DFT results

compound, method, remark, nickel-fluorine distance in the activated complex (bond being broken) [Å], "transition-state imaginary-mode wavenumber with immobile slab atoms, sign dropped [cm^-1]", net atomic Bader charges summed over the adsorbate in the transition state [e], change in forward activation energy on including zero-point energy [eV]
Ni(PF3)* → Ni* + PF3* step on aluminum/nickel-terminated NiAl(110), rev-vdW-DF2, an earlier saddle may be higher; the saddle is mainly another motion than the bond's breaking, 2.41, 60, -0.88, -0.03